Calculated properties

Ta2WCo9, (0001) film, about 12 Å thick ({111} on the underlying cubic axes) by LDA => work function Φ 4.91 eV
CuFePd3 in Cmcm, (001) facet, 3.9 Å thick by PBEsol => work function Φ 5.01 eV
LaSeSn in I4/mmm, (100) facet, 4.2 Å thick by r2SCAN => work function Φ 4.64 eV
AlGaPt2Sr in I-4m2, (100) facet, 10.5 Å thick by WC => work function Φ 3.38 eV
Fe4Ni7Pd in P-1, (001) facet, 12.3 Å thick by PBEsol => work function Φ 5.10 eV
MoV11 in Immm, (001) facet, 6.3 Å thick by PBEsol => work function Φ 4.90 eV
CuGa2LaZn in I-4m2, (100) facet, 6.4 Å thick by BEEF-vdW => work function Φ 3.87 eV
Al2Mo2Ti, (100) surface slab, around 10 Å in thickness, indices relative to the ordered structure's axes, outermost Al exchanged for Ge by r2SCAN => work function Φ 4.44 eV
Zr2Pd2AlSb in I-42d, (110) surface, 8.8 Å film by WC => work function Φ 3.90 eV
Ru3Ta, (0001) surface slab, approx. thickness 9 Å, Rh instead of the outermost Ru by PBEsol => work function Φ 4.57 eV
RuTaTi4 in C2/m, (110) facet, 11.6 Å thick by r²SCAN+SOC => work function Φ 3.42 eV
AlRh5 in Cmmm, (100) facet, 11.3 Å thick by LDA => work function Φ 5.08 eV
InAlTe3 in R3m, sheet, 1 layer by optB86b-vdW (remark: doubtful) => work function Φ 5.37 eV
YScNi2Zn in Imm2, (100) surface, 10.3 Å film by r2SCAN => work function Φ 3.63 eV
Mo3NiRu2 in P-6m2, (11-20) facet, 5.4 Å thick by HISS => work function Φ 4.41 eV
CaPbZn, (10-10) surface slab, thickness ≈ 12 Å by mBEEF => work function Φ 4.21 eV